formula & symmetry & case & measured & theory & result \\
\hline
CdAs2 & I4122 & - & a = 7.95, c = 4.68 Å (tetragonal) & DFT (r2SCAN) & lattice constant a 8.051 Å; lattice constant c 4.712 Å \\
α-cristobalite silicon dioxide & - & - & a = 4.973, c = 6.927 Å (low cristobalite, from used silica brick, X-ray diffraction), density = 2.26 g/cm³ (cristobalite, X-ray density, phase in fly ash sintered at 1200 C, X-ray diffraction) & DFT (PBEsol) & lattice constant a 5.014 Å; lattice constant c 6.976 Å; density 2.276 g/cm³; mean distance to the nearest neighbour 1.630 Å; mean distance from Si to its 4 nearest neighbours 1.630 Å \\
CdZn$_2$O$_3$ (cadmium zinc oxide) & P3m1, #156 & Mg incorporated on the Zn sublattice (Mg$_\text{Zn}$) (site 3 of 4), 1 out of 12 & - & DFT (PBE) & lattice constant a 3.384 Å; lattice constant c 16.74 Å; mean distance from the doped site to its 4 nearest neighbours 2.014 Å; change in volume per atom -0.076 % \\
Pt$_2$GeSi & Pmn2$_1$, #31 & - & - & DFT-LDA & lattice constant a 3.614 Å; lattice constant b 5.668 Å; lattice constant c 5.937 Å; density 13.40 g/cm³; mean distance to the nearest neighbour 2.440 Å; shortest distance between two atoms 2.403 Å \\
GeSiO$_4$ & P$\bar{4}$2$_1$m, #113 & Sb incorporated on the Ge sublattice (Sb$_\text{Ge}$), 1 out of 4 & - & DFT (PBEsol) & lattice constant a 4.377 Å; lattice constant c 5.714 Å; mean distance from the doped site to its 6 nearest neighbours 2.047 Å; change in volume per atom 5.832 % \\
Ga$_2$AsSb & P3m1, #156 & - & - & DFT (PBEsol) & lattice constant a 4.154 Å; lattice constant c 20.55 Å \\
GePtS$_2$Se$_2$ & - & I incorporated on the Se sublattice (I$_\text{Se}$) in a sheet, 1 out of 12 & - & DFT (PBEsol) & lattice constant a 3.539 Å; lattice constant b 6.155 Å; height between the outermost atoms 3.375 Å; mean distance from the doped site to its 3 nearest neighbours 2.817 Å; change in area per atom 0.302 % \\
Janus PtSSe & P3m1 & P substituting for S, 1 in 9 & - & PBE+D3(BJ) & lattice constant a 3.679 Å; lattice constant c 4.677 Å; mean distance from the doped site to its 3 nearest neighbours 2.420 Å; change in volume per atom -0.745 % \\
CaCdF$_4$ (calcium cadmium fluoride) & P4/mmm, #123 & - & - & DFT (PBE) & lattice constant a 3.890 Å; lattice constant c 5.501 Å; density 4.557 g/cm³; mean distance to the nearest neighbour 2.381 Å; shortest distance between two atoms 2.380 Å \\
Ga4Se3S & P3m1 & I substituting for Se (site 2 of 3), 1 in 12 & - & PBE+D3(BJ) & lattice constant a 3.767 Å; lattice constant c 15.90 Å; mean distance from the doped site to its 3 nearest neighbours 2.784 Å; change in volume per atom 1.615 % \\
Li$_2$TaNbO$_6$ (lithium tantalum niobium oxide) & R3, #146 & Pb incorporated on the Li sublattice (Pb$_\text{Li}$) (site 1 of 2), 1 out of 8 & - & DFT (PBE) & lattice constant a 5.340 Å; lattice constant c 13.91 Å; mean distance from the doped site to its 6 nearest neighbours 2.529 Å; change in volume per atom 5.552 % \\
AlGa$_2$N$_3$ (aluminum gallium nitride) & Cmc2$_1$, #36 & O incorporated on the N sublattice (O$_\text{N}$) (next to 2 Al and 2 Ga), O doping level: 5.56% & - & DFT (PBEsol) & lattice constant a 9.509 Å; lattice constant b 5.482 Å; lattice constant c 5.151 Å; mean distance from the doped site to its 4 nearest neighbours 1.993 Å; change in volume per atom 1.179 % \\
matlockite-type BaFI & P4/nmm & - & a = 4.66 Å (PbFCl type); BaFI (P4/nmm): density = 5.45 g/cm³ (Eu-doped) & DFT (PBEsol) & lattice constant a 4.613 Å; lattice constant c 7.897 Å; density 5.598 g/cm³; mean distance to the nearest neighbour 2.969 Å; shortest distance between two atoms 2.675 Å \\
Zn$_2$Cd$_3$S$_4$Te & Cm, #8 & - & - & DFT-LDA & lattice constant a 6.981 Å; lattice constant b 4.030 Å; lattice constant c 16.65 Å \\
Pb2SSe & Pmm2 & - & - & DFT (r2SCAN) & lattice constant a 4.300 Å; lattice constant b 6.072 Å; lattice constant c 4.342 Å; density 7.697 g/cm³; mean distance to the nearest neighbour 2.956 Å; mean distance from Se to its 6 nearest neighbours 3.051 Å \\
Ge$_3$Si$_3$N$_8$ & R3, #146 & - & - & DFT (PBEsol) & lattice constant a 9.373 Å; lattice constant c 5.755 Å \\